crystal & symmetry & system & method & remark & result \\
\hline
WHf3CN3 & Amm2, no. 38 & - & LDA & doubtful: it includes the strain energy of another functional's geometry & formation energy per atom -1.5 eV/atom \\
Ga4PAs2Sb & I-4, no. 82 & ε_[110] = -2%, uniaxial & TASK & - & theoretical bandgap energy 1.3 eV \\
Sr2SSe & R3m & - & DD-PBE0 & - & theoretical bandgap energy 3.7 eV \\
InNi5 & Cmmm, no. 65 & - & LDA & - & density of states within about 0.2 eV of the Fermi energy 1.507 states/eV per atom; spin polarization near EF -38.53 %; largest on-site spin moment 0.246 μ_B \\
Ta3Mn2Fe & P4/mmm & on the lattice of V3Mn2Fe & LDA & - & net spin moment 0.0 μB/atom \\
Ni5V & C2/m, no. 12 & ε_[001] = +1%, uniaxial & HSE06 & - & theoretical bandgap energy 0.0 eV \\
SnPb2Se3 & Imm2, no. 44 & - & PBEsol & - & mass density 7.694 g/cm³; average nearest-neighbor distance 2.976 Å; unit-cell edge length a 4.278 Å; b-axis length 18.15 Å; lattice parameter c 4.281 Å; average Se-site bond length (6 nearest neighbors) 3.026 Å \\
ZrV5C6 & P4/mmm & - & PET-MAD-S 1.6 (machine-learned potential) & without LO-TO splitting & highest-frequency Γ mode without LO–TO splitting 706 1/cm \\